According to HSE06 hybrid DFT, RbZn4P3 (space group P4/mmm) has a magnetization M of 0.0 Bohr magnetons per atom.